{"compound": "Al₃IrMg₂", "space_group": "R3̄m, No. 166", "method": "r2SCAN", "density of states N(E) averaged over approximately EF ± 0.2 eV [states/eV per atom]": 0.322, "direction-averaged Drude plasma frequency [eV]": 4.693, "ωp (basal plane) [eV]": 4.609, "ωp ∥ c [eV]": 4.857, "direction-averaged ρλ [10⁻¹⁶ Ω m²]": 16.24, "ab-plane ρ × λ [10⁻¹⁶ Ω m²]": 16.70}
{"compound": "InZr₂", "space_group": "I4/mmm, No. 139", "method": "HSE06", "density of states N(E) averaged over approximately EF ± 0.2 eV [states/eV per atom]": 0.818, "avg. Fermi velocity vF [10⁵ m/s]": 4.224}
{"compound": "IrMn", "space_group": "Cmmm, No. 65", "method": "LDA", "remark": "not the ground state", "density of states N(E) averaged over approximately EF ± 0.2 eV [states/eV per atom]": 1.293, "avg. Fermi velocity vF [10⁵ m/s]": 2.711, "spin polarisation near the Fermi level [%]": 3.82, "highest spin moment of any atom [μB]": 0.907}
{"compound": "AlCuHfRh", "space_group": "F4̄3m, No. 216", "method": "HISS", "density of states N(E) averaged over approximately EF ± 0.2 eV [states/eV per atom]": 0.471, "avg. Fermi velocity vF [10⁵ m/s]": 5.300, "G_VRH [GPa]": 44.20, "VRH Young's modulus [GPa]": 122.2, "second-order elastic constant C11 [GPa]": 217.2, "second-order elastic constant C12 [GPa]": 151.9}
{"compound": "GePb₂Sn", "space_group": "Pmm2, No. 25", "method": "SOGGA11", "density of states N(E) averaged over approximately EF ± 0.2 eV [states/eV per atom]": 0.286}
{"compound": "TiSe (titanium(II) selenide)", "space_group": "P6̄m2, No. 187", "system": "at the lattice parameters of TiS", "method": "LDA", "density of states N(E) averaged over approximately EF ± 0.2 eV [states/eV per atom]": 0.186, "avg. Fermi velocity vF [10⁵ m/s]": 2.407}
{"compound": "C15 MgZn₂", "space_group": "Fd3̄m, No. 227", "method": "r²SCAN+SOC", "density of states N(E) averaged over approximately EF ± 0.2 eV [states/eV per atom]": 0.208}
{"compound": "CaO₆Pb₂Pt", "space_group": "Cmmm, No. 65", "system": "+4.5% uniaxial deformation along [100]", "method": "LDA", "remark": "doubtful: the average over energy may be far from the value at the Fermi level itself, and can even change the other way", "density of states N(E) averaged over approximately EF ± 0.2 eV [states/eV per atom]": 0.284}
{"compound": "Mo₂NbV", "space_group": "P4/mmm, No. 123", "method": "r2SCAN", "density of states N(E) averaged over approximately EF ± 0.2 eV [states/eV per atom]": 0.662, "avg. Fermi velocity vF [10⁵ m/s]": 6.589, "G_VRH [GPa]": 71.56, "VRH Young's modulus [GPa]": 194.4, "second-order elastic constant C11 [GPa]": 324.2, "second-order elastic constant C12 [GPa]": 213.3}
{"compound": "Ge₃Hg₄Si", "space_group": "R3m, No. 160", "method": "AM05+SOC", "density of states N(E) averaged over approximately EF ± 0.2 eV [states/eV per atom]": 0.434}
{"compound": "In5NAs3Sb", "space_group": "R3m", "method": "BEEF-vdW", "density of states N(E) averaged over approximately EF ± 0.2 eV [states/eV per atom]": 0.106}
{"compound": "PtTa₇", "space_group": "I4/mmm, No. 139", "method": "r2SCAN", "density of states N(E) averaged over approximately EF ± 0.2 eV [states/eV per atom]": 0.674}
{"compound": "GeTiZr", "space_group": "P6̄2m, No. 189", "method": "TPSS", "density of states N(E) averaged over approximately EF ± 0.2 eV [states/eV per atom]": 0.604}
{"compound": "W2MoSi", "space_group": "P42/mmc", "method": "HSE06", "density of states N(E) averaged over approximately EF ± 0.2 eV [states/eV per atom]": 0.332}
{"compound": "Ge₄TiV", "space_group": "C2/m, No. 12", "method": "r2SCAN", "density of states N(E) averaged over approximately EF ± 0.2 eV [states/eV per atom]": 0.525}
{"compound": "Al₅CoTaTi", "space_group": "P4/mmm, No. 123", "method": "r²SCAN+SOC", "remark": "not the ground state", "density of states N(E) averaged over approximately EF ± 0.2 eV [states/eV per atom]": 0.502, "highest spin moment of any atom [μB]": 2.077, "magnitude of the largest atomic orbital magnetic moment [μB]": 0.115}
{"compound": "rutile vanadium(IV) oxide", "method": "OFR2", "density of states N(E) averaged over approximately EF ± 0.2 eV [states/eV per atom]": 0.455, "spin polarisation near the Fermi level [%]": 99.63, "highest spin moment of any atom [μB]": 1.063}
{"compound": "BiLa₂Sb", "space_group": "P4/mmm, No. 123", "method": "LDA", "density of states N(E) averaged over approximately EF ± 0.2 eV [states/eV per atom]": 0.139}
{"compound": "MgNi", "space_group": "P4/mmm, No. 123", "method": "r²SCAN-L", "density of states N(E) averaged over approximately EF ± 0.2 eV [states/eV per atom]": 0.402, "avg. Fermi velocity vF [10⁵ m/s]": 5.539}
{"compound": "LaGa2AlSb4", "space_group": "C2/m", "system": "on the lattice of InGa2AlSb4", "method": "PBEsol", "density of states N(E) averaged over approximately EF ± 0.2 eV [states/eV per atom]": 0.491}
{"compound": "CrNiV₄", "space_group": "P4/mmm, No. 123", "method": "LDA (VWN)", "density of states N(E) averaged over approximately EF ± 0.2 eV [states/eV per atom]": 1.299}
{"compound": "Au₃Cu₂Sn", "space_group": "R32, No. 155", "method": "optB86b-vdW", "density of states N(E) averaged over approximately EF ± 0.2 eV [states/eV per atom]": 0.365}
{"compound": "Ga₃LaRu₂", "space_group": "P6/mmm, No. 191", "method": "PBEsol", "density of states N(E) averaged over approximately EF ± 0.2 eV [states/eV per atom]": 0.844, "G_VRH [GPa]": 51.44, "VRH Young's modulus [GPa]": 136.7, "second-order elastic constant C11 [GPa]": 172.6, "second-order elastic constant C12 [GPa]": 84.29, "second-order elastic constant C13 [GPa]": 118.9}
{"compound": "CaMnRhP2", "space_group": "I-4m2", "system": "+1% uniaxial strain along [100], other dimensions held", "method": "LDA", "density of states N(E) averaged over approximately EF ± 0.2 eV [states/eV per atom]": 0.426, "strain energy [meV atom⁻¹]": 1.307, "stress along the uniaxial loading direction (positive for tension) [GPa]": 2.921}